Relaxed structures from a DFT study of gaseous Fe(CO)4(PF3); name: tetracarbonyl(trifluorophosphine)iron

They can include metastable forms and fragments. An ion may have rearranged or come apart. Learned potentials proposed many of the starting structures.

The neutral form of Fe(CO)4(PF3) (4 C, 3 F, 1 Fe, 4 O and 1 P atoms, singlet), relaxed in ωB97X-D3(BJ):
13
pbc="F F F"
Fe 0.369 -0.257 0.104
C 1.044 -1.433 -1.089
O 1.472 -2.177 -1.842
C 1.08 -0.021 1.743
O 1.532 0.129 2.781
C 1.466 1.02 -0.561
O 2.16 1.821 -0.978
C -0.708 -1.561 0.755
O -1.383 -2.381 1.164
F -2.597 0.75 0.469
P -1.292 0.891 -0.385
F -1.175 2.453 -0.367
F -1.967 0.766 -1.794

The cation of Fe(CO)4(PF3) (4 C, 3 F, 1 Fe, 4 O and 1 P atoms, charge +1, doublet), relaxed in ωB97X-D3(BJ):
13
pbc="F F F"
Fe 0.563 -0.374 0.198
C 0.77 -1.318 -1.426
O 0.873 -1.866 -2.403
C 0.655 0.373 1.928
O 0.695 0.83 2.956
C 1.842 0.884 -0.393
O 2.586 1.647 -0.754
C -0.424 -1.823 0.897
O -1.034 -2.675 1.307
F -2.466 0.682 0.454
P -1.207 0.799 -0.432
F -1.047 2.334 -0.504
F -1.807 0.506 -1.825

The anion of Fe(CO)4(PF3) (4 C, 3 F, 1 Fe, 4 O and 1 P atoms, charge -1, doublet), relaxed in ωB97X-D3(BJ):
13
pbc="F F F"
Fe 0.373 -0.142 0.091
C 1.038 -1.401 -0.966
O 1.508 -2.206 -1.653
C 0.837 -0.13 1.802
O 1.178 -0.113 2.909
C 1.583 1.088 -0.387
O 2.378 1.869 -0.692
C -0.989 -1.586 0.655
O -0.897 -2.644 1.152
F -2.432 1.392 0.456
P -1.254 0.979 -0.538
F -1.069 2.434 -1.163
F -2.255 0.46 -1.666
